Calculated properties

r²SCAN+rVV10 predicts that K$_3$Ce$_3$SnSe$_8$ in R$\bar{3}$m has a calculated E$_g$ of 0.00 eV.
DFT (r2SCAN) gives NaSrVS$_4$ in P2$_1$/m a formation energy of -1.49 eV atom⁻¹.
DFT (r2SCAN) predicts that LiAg2PO4 in I-4 has a V/N of 12.2 Å3/atom.
hybrid DFT (HSE06) predicts that LiCaNpN$_3$ in P2$_1$/m has a calculated smallest direct gap of 2.47 eV.